Simulation summary

At the DFT (PBEsol) level, ScLiSe2 (R-3m, #166) shows a minimum optical phonon frequency ω_min at the Γ point (imaginary modes negative) of 130.8 cm^-1, a relative permittivity εr (electronic contribution, averaged over directions) of 8.554, a κl,avg (300 K) of 3.478 W m-1 K-1, an in-plane (⊥ c) lattice thermal conductivity at 300 K of 4.327 W m-1 K-1, a lattice thermal conductivity κL along c at 300 K of 1.781 W m-1 K-1 and an isotopically pure lattice thermal conductivity κ_pure at 300 K, averaged over x, y and z of 3.547 W m-1 K-1.
According to PET-OMat-S (machine-learned potential), SnCd2GeAs4 (I-4, #82) has a κl,avg (300 K) of 5.429 W m-1 K-1, an in-plane (⊥ c) lattice thermal conductivity at 300 K of 5.610 W m-1 K-1, a lattice thermal conductivity κL along c at 300 K of 5.069 W m-1 K-1 and an isotopically pure lattice thermal conductivity κ_pure at 300 K, averaged over x, y and z of 5.491 W m-1 K-1.
According to DFT (PBEsol), Sr2AsCl (R-3m, #166) (+2% biaxial strain in the (0001) plane) has an energy relative to the unstrained structure of 4.797 meV atom⁻¹ and an average in-plane normal stress (+ tensile, − compressive) of 1.248 GPa.
According to PET-MAD-S 1.6 (machine-learned potential), PbGeAs2 (I-42d, #122) (remark: doubtful: it relaxed to a cell whose proportions differ from the given one's by over 8%) has a mean atomic volume of 26.8 Å^3/atom.
According to DFT-LDA, Rh6Ti2B (Fm-3m, #225) has a D(E) averaged from about 0.2 eV below to about 0.2 eV above EF of 0.553 states/eV per atom.
At the r2SCAN meta-GGA level, Sn2CuCo (P-3m1, #164) shows a heat of formation of 0.07 eV/atom.
Experiment gives ZnTe (F-43m) a static permittivity of 10.4 (cubic, 300 K). At the DFT (PBEsol) level, ZnTe (remark: doubtful) shows a static dielectric constant ε0 of 11.5.
At the r2SCAN+D4 level, Ga2Al2PAs3 (Fmm2) (-1.5% biaxial strain in the (001) plane) shows a mean atomic volume of 21.6 Å^3/atom.
At the SCAN+rVV10 level, Ni5SiAs (P4/mmm, #123) (+0.5% uniaxial strain along [001]) shows a mean atomic volume of 11.3 Å^3/atom.
At the HSE06 hybrid DFT level, Ta2BiInO8 (P-1, #2) (+1.6% biaxial strain in the (001) plane) shows a maximum first-shell Bi–neighbour separation r_max of 3.017 Å and a lattice strain Δd/d0 of the (001) planes of -1.281 %.
At the r2SCAN+rVV10 level, AlGaS2F2 (Pm) shows a mixing energy relative to GaSF and AlSF in the P3m1 structure of 0.781 meV atom⁻¹.
According to r2SCAN meta-GGA, Bi2LaO4Br (P4/mmm, #123) (on the lattice of YBi2O4Br) has an average nearest-neighbour interatomic distance of 2.401 Å and a mean La-site bond distance (CN = 8) of 2.469 Å.